Calculated properties

Calculations on one Ga atom filling a single Si vacancy 0.6 Å beneath the Co/Si-terminated (100) facet of CoSi with rev-vdW-DF2 (remark: this method missed its lab check on pure metals) yield a segregation energy (from the like site 4.4 Å deep, negative if this site is favored) of -0.26 eV.

With DLPNO-CCSD(T)/CBS//B3LYP-D4 plus ωB97M-V/SMD solvation, we obtain for the aqueous reaction H2O + SiH(OH)(PH2)(SiH3) → Si(OH)2(PH2)(SiH3) + H2 (undissociated molecules at 1 mol/L in pure water, no explicit solvent) (remark: checked against only a few measurements) a Gibbs energy of reaction at 25 °C of -77.6 kJ/mol.

Calculations on a Zn atom (bonded to 5 O at 1.94 to 2.19 Å) in amorphous InGaZnO4 (cooled at 270 K/ps) (defect-free, quenched sample 8) with LAK on r2SCAN geometries (remark: such values missed their lab check; a learned potential made the glass) yield a quadrupole coupling C_Q of ⁶⁷Zn of -23.4 MHz.

With optB88-vdW//rev-vdW-DF2, we obtain for the reaction Mo((CH3)3CN)2(N(CH3)2)N* + H* → Mo((CH3)3CN)2N* + HN(CH3)2* on Mo/N-terminated β-Mo2N(001) (remark: the same calculation in rev-vdW-DF2 missed its lab check; the program warned about an electronic state) an activation barrier from the separately adsorbed reactants of 1.52 eV.

Calculations on the reaction Ir(Me-amd)(CO)2(g) → Ir(s) + CH3NC(CH3)NCH2(g) + 2 CO(g) + 1/2 H2(g) (Me-amd: N,N'-dimethylacetamidinate) with ωB97M-V with measured sublimation enthalpies (remark: this method missed its lab check) yield a reaction enthalpy at 298 K of 1.70 eV.

Calculations on Ru(CH3CH)Cp(CO)2 adsorbed on Ru(10-15) with rev-vdW-DF2 (remark: some starts fell apart, so it may be short-lived) yield a shortest bond from adsorbate Ru to surface Ru of 2.67 Å, a shortest bond from adsorbate C to surface Ru of 2.05 Å, a shortest bond from adsorbate H to surface Ru of 1.92 Å, a shortest bond from adsorbate O to surface Ru of 2.32 Å, a longest C-C bond length within the adsorbate of 1.52 Å and a longest Ru-C bond length within the adsorbate of 2.50 Å.

With rev-vdW-DF2, we obtain for Al/Ir-terminated IrAl(110) with adsorbed IrH a shortest bond from adsorbate Ir to surface Al of 2.36 Å, a shortest bond from adsorbate Ir to surface Ir of 2.62 Å and a Ir-H bond length within the adsorbate of 1.62 Å.

Calculations on Al(CH<sub>3</sub>)Br* → AlBr* + CH<sub>3</sub>* on Mo(111) with rev-vdW-DF2 (remark: this method missed its lab check) yield an activation barrier from the adsorbed reactant of 0.41 eV.